| Crystal | Space group | Case | Theory | Remark | Formation energy [eV] |
|---|---|---|---|---|---|
| ordered Sn0.5Ge0.5S0.125Se0.875 | #6 | neutral V_{Sn} center (site 3 of 3), 32-atom supercell, elemental reference states | rev-vdW-DF2 | doubtful: it includes the strain energy of another functional's geometry | 1.96 |
| LaScZn4 | #216 | neutral Sc_{La} center, 24-atom supercell, elemental reference states | PET-OMat-S (machine-learned potential) | - | -0.01 |
| BaAl4Se7 | #7 | neutral Se_{i} center, 24-atom supercell, elemental reference states | vdW-DF2 | doubtful: it includes the strain energy of another functional's geometry | 2.03 |
| GaBAs2 | Fmm2 | neutral Cu interstitial, 32-atom cell, from the pure elements | vdW-DF | doubtful: it includes the strain energy of another functional's geometry | 3.31 |
| CrPd14Te | #123 | neutral Te_{Pd} center (site 1 of 5), 32-atom supercell, elemental reference states | r2SCAN meta-GGA | - | -0.75 |
| Y2Cu7Al | #115 | neutral V_{Cu} center (site 2 of 5), 40-atom supercell, elemental reference states | DFT-LDA | doubtful: it includes the strain energy of another functional's geometry | 1.14 |
| NiCr2S4 | #227 | neutral Ni_{i} center, 28-atom supercell, elemental reference states | r2SCAN meta-GGA | doubtful: it includes the strain energy of another functional's geometry | 2.48 |
| Ba2Sr7 | #162 | neutral V_{Sr} center (next to 6 Ba and 6 Sr), strontium-rich, 27 atoms/cell | PET-OMat-S (machine-learned potential) | - | 0.86 |
| MgCdHgTe3 | #115 | neutral V_{Cd} center, 24-atom supercell, elemental reference states | r2SCAN meta-GGA | - | 2.97 |
| InGa6P7 | R3 | neutral Ga vacancy (site 2 of 2), 28-atom cell, from the pure elements | PET-OMat-S (machine-learned potential) | - | 4.28 |
| MgZrRhIn | #216 | neutral Mg_{Zr} center, 32-atom supercell, elemental reference states | DFT (PBEsol) | doubtful | 1.50 |
| Co5Ni2Ga | Amm2 | neutral Co-on-Ni antisite (site 1 of 2), 32-atom cell, from the pure elements | r2SCAN+rVV10 | doubtful: it includes the strain energy of another functional's geometry | 0.18 |
| Ti3C2O | #12 | neutral V_{C} center (site 3 of 3), 36-atom supercell, elemental reference states | r2SCAN meta-GGA | - | 2.19 |
| HfV3Al2C2 | #156 | neutral v_{V} center (site 3 of 3), 32-atom supercell, elemental reference states | PET-OMAD-S (machine-learned potential) | - | 3.91 |
| ordered Cd0.5Zn0.5Te | #1 | neutral V_{Cd} center (site 4 of 4), 32-atom supercell, elemental reference states | DFT (PBEsol) | - | 2.33 |
| InPb2I5 | Fmmm | neutral Pb vacancy (site 2 of 2), 32-atom cell, from the pure elements | DFT (PBEsol) | doubtful: the cell's symmetry or starting geometry may have kept it from a lower structure | 2.72 |
| ordered In0.5Ga0.5S | #140 | neutral S_{i} center, 32-atom supercell, elemental reference states | r2SCAN meta-GGA | - | 1.76 |
| Sr2MgRh4Ge3 | #115 | neutral Ge_{Rh} center (site 2 of 3), 30-atom supercell, elemental reference states | r2SCAN+SOC | doubtful: it includes the strain energy of another functional's geometry | 2.01 |
| TiTa5Al2C4 | P-3m1 | neutral Al vacancy, 48-atom cell, from the pure elements | PET-MAD-S 1.6 (machine-learned potential) | - | 2.94 |
| LaHfNbN3 | P21/m | neutral Hf-on-Nb antisite, 24-atom cell, from the pure elements | DFT (PBEsol) | - | -0.61 |
| MgY2Ni | P4/mmm | neutral Mg interstitial, 32-atom cell, from the pure elements | DFT (PBEsol) | - | 1.08 |
| Ta3MoSi2C6 | P3m1 | neutral C vacancy (site 2 of 6), 48-atom cell, from the pure elements | DFT (PBEsol) | - | 0.64 |
| PtPd4Cu3 | #51 | neutral V_{Pt} center, 32-atom supercell, elemental reference states | PET-MAD-S 1.6 (machine-learned potential) | - | 1.36 |
| Y2Nb2C3 | #2 | neutral V_{C} center (next to 3 Nb and 3 Y), 35-atom supercell, elemental reference states | DFT (PBEsol) | - | 2.02 |